According to a learned potential, hexagonal Y₃BiN₂ (No. 194) has an energy above this phase of the lowest-lying other polymorph found by crystal structure prediction (both optimised with a machine-learned force field) of -54 meV atom⁻¹. At the a learned potential level, orthorhombic BaBi₂ (No. 63) shows an energy above this phase of the lowest-lying other polymorph found by crystal structure prediction (both optimised with a machine-learned force field) of -18 meV atom⁻¹. According to a learned potential, MgPdSn (F-43m) has an energy above this phase of the lowest-lying other polymorph found by crystal structure prediction (both optimised with a machine-learned force field) of -3 meV atom⁻¹.